α-quartz germanium oxide (P3121), migration of the Cu interstitial, path: the lowest for long-range travel along one line, charge +2 by DFT (PBEsol) (remark: not checked against measurements) → migration barrier 0.19 eV
gallium(III) nitride, Sc-Li pair (Sc_Ga–Li_Ga), total spin moment of 1 μB in the -1 charge state and 0 μB in the -2 charge state by HISS (remark: such values missed their lab check) → relaxation energy in charge state -1, from the equilibrium geometry of charge state -2 0.81 eV, electron–phonon coupling strength (Huang–Rhys factor) in charge state -1, from the geometry of charge state -2 19, accepting-mode phonon energy ħΩ for charge state -1, along the -1/-2 configuration coordinate 39 meV, relaxation energy in charge state -2, from the equilibrium geometry of charge state -1 0.90 eV, electron–phonon coupling strength (Huang–Rhys factor) in charge state -2, from the geometry of charge state -1 19, accepting-mode phonon energy ħΩ for charge state -2, along the -1/-2 configuration coordinate 44 meV
Al3Ir (P63/mmc), free-standing 0.56 nm diameter [10-10] nanowire, modeled as a periodic Al9Ir3 cell of 12 atoms by PBEsol + non-self-consistent spin-orbit coupling on rescaled r²SCAN geometries (remark: partly reconstructed from the ideal cut) → broadened density of states at the Fermi level (EF in the band gap) 0.390 states/(eV atom)
carbon (Fd-3m), Sn-Mg pair (Sn_C–Mg_C), charge +2, spin 1, about C3v symmetry, nucleus: C with 4 C at 1.51 to 1.56 Å, 1.51 Å from the atom with the most spin, mean of 6 alike by hybrid DFT (HSE06) (remark: probably depends on the cell's size) → ¹³C hyperfine tensor eigenvalue with the smallest absolute value -1.83 MHz, A(¹³C) principal value (second largest in magnitude) -4.85 MHz, A(¹³C) principal value (largest in magnitude) -5.72 MHz, core contribution to A_iso(¹³C) -0.91 MHz
EI fragmentation Cr(C6H6)(CO)3 + e⁻ → [C6H6]⁺ + Cr(CO)3 + 2e⁻ (gas phase) by r²SCAN-D4//ωB97X-D3(BJ) (remark: not checked against measurements; the double hybrid and the other functionals disagree; a ground state's spin is unsure) → thermochemical threshold at 0 K 12.15 eV
the aqueous cleavage of the Si-N bond of SiF3-NHSi(CH3)3 (a cluster model of SiCN) by HF, 3 further explicit waters, etchant at 1 mol/L, associative path by ωB97M-V/C-PCM//B3LYP-D4 (remark: this method missed its lab check) → G(TS4) − G(separated reactants) for Si–N cleavage with H transfer at 25 °C 29.4 kJ mol⁻¹, G_rel of the product complex (25 °C, reference: infinitely separated reactants) -75.0 kJ mol⁻¹
gas-phase reaction AlMe2(SiCl3) → AlMe2 + SiCl3 by a collision-limit estimate on CCSD(T)//PBE0-D3(BJ) (remark: not checked against measurements) → upper bound on log10(k∞/s⁻¹) at 200 °C -15.9, upper bound on log10(k∞/s⁻¹) at 300 °C -9.8, upper bound on log10(k∞/s⁻¹) at 400 °C -5.6
a-InGaZnO4 model prepared by cooling at 3 K/ps, Zn atom (bonded to 5 O; 3.57 Å from the defect) at interstitial H (charge +1; as a hydroxyl; nearest metals Ga at 2.4 Å, Zn at 2.5 Å, In at 2.9 Å, Zn at 3.0 Å and Ga at 3.3 Å) by LAK on r²SCAN geometries (remark: such values missed their lab check; a learned potential made the glass; the sign means little, as η is near 1) → ⁶⁷Zn NQCC (C_Q) 19.0 MHz
monoclinic hafnium dioxide (P21/c), Be incorporated on the Hf sublattice, charge 0, atom: Be with 3 O at 1.54 to 1.62 Å and 1 Hf at 2.78 Å, part of the defect by r²SCAN ΔSCF (remark: such values missed their lab check, which had only other elements; metastable, as the same atoms form a lower defect; functionals differ on Be's initial-state shifts) → initial-state term of ΔEB(Be 1s) (reference: Be on the Hf site, defect charge -2) 0.84 eV, final-state contribution to the Be 1s core-level shift relative to Be on the Hf site in charge state -2 0.02 eV
one S atom on free-standing monolayer 1H-MoS2 with two S vacancies, one in each face and as close as they can be by RPBE-D3(0) on r²SCAN+rVV10 geometries (remark: r2SCAN+rVV10 missed the one such barrier measured; bonds of the sheet break open; changing places with one of the sheet's atoms may be far easier; partly strain, at r2SCAN+rVV10's lattice constant) → energy of the penetration transition state with respect to the isolated atom -2.85 eV, energy relative to an adatom on the pristine sheet, at the transition state for passing through -0.82 eV
Mo(CH3NCH2)(N(CH3)2)3 adsorbed on Mo/Si-terminated tetragonal MoSi2(110) by rev-vdW-DF2 (remark: this method missed its lab check) → E_f (vs. Mo(s), CH4(g), NH3(g), H2(g)) 5.26 eV
Si4O5N2/Si(001), Si dangling bond (backed by three Si, a model of the Pb1 centre) with Al in place of the Si near the interface, 1.1 Å from interface 2 on the Si side by hybrid DFT (HSE06) (remark: one site in one model) → spin-only total magnetic moment of the supercell, charge state +2 0.00 μ_B, shortest bond length of the Al atom, to O, charge state +2 1.862 Å, IAO charge of the Al atom, charge state +2 0.65 e
reaction Ni(CH2CHCH2)(Cp)* → Ni(Cp)* + CH2CHCH2* on Ni/Si-terminated NiSi(111) precovered with 1.7 CH2CHCH2 per nm², in-plane cell area 1.16 nm² by rev-vdW-DF2 (remark: this method missed its lab check on clean surfaces' barriers; only an estimate, as no saddle converged) → forward barrier Ea,fwd, referenced to the adsorbed reactant 0.45 eV, transition-state level on the energy profile, with the gas-phase reactant as zero -1.41 eV
stibnite antimony(III) sulfide, Ga incorporated on the Sb sublattice, 4c site, 5-fold coordinated by sulfur, average site–S distance 2.70 Å by r²SCAN+rVV10 → Bader charge on Ga for defect charge state q = 0 1.33 e, Bader charge on Ga for defect charge state q = -2 0.65 e
acetic acid adsorbed on Si(111), with one OH on each top Si atom, coverage 0.87 per nm², intact by RPBE-D3//r²SCAN+rVV10 (remark: not checked against measurements; an idealized termination) → adsorption energy, defined as E(adsorbate/surface) − E(surface) − E(free adsorbate) -0.63 eV
bare Cu(100) substrate, ordered monolayer of the sulfonic acid C10H5F17O3S (R-SO3H → RSO3* + ½ H2, R = 1H,1H,2H,2H-perfluorodecyl), 2.25 molecules/nm², 1 per cell by rev-vdW-DF2 (remark: this kind of calculation missed its lab check; such tilts were far too large) → polar angle of the tail axis measured from the substrate normal 57 °
zinc-blende ZnS(110), with one H2S for each top Zn, a third of them split into SH and H, band of the S-H stretch of weakly hydrogen-bonded SH2 bonded to Zn (the 2nd highest in wavenumber of 3 such; one mode per cell) at the reacting site before the step S-H* + SiMe3(NMe2) → S-SiMe3* + HNMe2, 1.2 nm² cell by rev-vdW-DF2 → harmonic wavenumber 2286 cm^-1
IrAl (Pm-3m), Rh diffusing by the vacancy mechanism, substitutional on the Al site, paired with V_Al by PBEsol on r²SCAN geometries (remark: not checked against measurements; an upper bound; activation energies built on it missed their lab check) → barrier to long-range 3D migration 2.18 eV, highest saddle-point energy for solute jumps, relative to the most stable solute–vacancy pair 1.55 eV
alpha-aluminium oxide, N-Hf pair (N_O–Hf_Al), charge -1, spin 1/2, about C1 symmetry, nucleus: Al with 6 O at 1.81 to 1.99 Å, 3.58 Å from the atom with the most spin by DD-PBE0 on HSE06 geometries → ²⁷Al nuclear quadrupole coupling constant (NQCC) -4.38 MHz, Voronoi atomic spin population ρ 0.004 electrons
alpha-cristobalite SiO2 (101) surface carrying 4.9 × 10¹⁴ single silanols/cm², band of the symmetric N-C stretch of CH3 bonded to N (3 modes per cell) at the reacting site after the step Ge-O-H* + Hf(NMe2)4 → Ge-O-Hf(NMe2)3* + HNMe2 (earlier: GeCl4 binds at O-H and loses Cl as HCl, then H2O replaces the grafted group's Cl with OH, releasing HCl (three times)), in-plane cell area of 1.6 nm² by DFT (PBEsol) (remark: the product may have lower forms) → average length of the stretching bonds 1.449 Å
indium zinc oxide (amorphous, 1 In per 2 Zn), O atom (bonded to 1 In and 3 Zn; 3.83 Å from the defect) at an O vacancy holding one H (charge +1; as H on metal; the missing O was bonded to 4 Zn; nearest metals Zn at 1.8 Å, Zn at 1.8 Å, Zn at 2.0 Å, Zn at 2.4 Å and Zn at 3.1 Å) by DFT (r2SCAN) (remark: such values missed their lab check; a learned potential made the glass) → ¹⁷O QCC (C_Q) -1.82 MHz, EFG asymmetry parameter η 0.71
adsorbate-free β-Si3N4(10-10), surface N atom (bonded to 2 Si, and to Zn of the adsorbate; level with the adsorbate-free surface's top heavy atom; one of 2 alike) beside reacted ZnEt2 (split into C2H5Zn (on N) and C2H5 (on Si)), at a coverage of 0.76/nm² by HSE06 ΔSCF on r²SCAN+rVV10 geometries (remark: its lab check passed, but had no case like this; other products may be lower) → EB(N 1s) (adsorbate-free surface E_vac = 0, calibrated to one experimental line) 401.93 eV, EB(N 1s) − EB(substrate N 1s) -1.66 eV
3C-SiC:S (F-43m, 1.56% of Si sites, [S] = 7.6×10²⁰ cm⁻³), ordered neutral dopants, r2SCAN lattice parameters of the pristine host, site symmetry -43m, spin-orbit coupling neglected by HSE06 on r²SCAN geometries (remark: not checked against measurements; another form is close in energy, and other methods may prefer it) → energy shift of the top of the valence band on doping, with the cores of the host atoms lined up -0.034 eV, remaining spectral weight at the top of the valence band 97 %, S contribution to the valence band maximum 0.2 %, CBM energy of the doped crystal relative to the pristine CBM, after alignment at the host cores -0.131 eV, spectral weight PKm(k) of the conduction band edge state 97 %, fraction of the conduction band edge state on sulfur 4.8 %
gas-phase dissociation MoCl4(thf)2⁺ → MoCl4(thf) + THF⁺, thf: tetrahydrofuran by ωB97M-V//ωB97X-D3(BJ) (remark: not checked against measurements; far from the other functionals) → ΔE_diss(0 K) 2.38 eV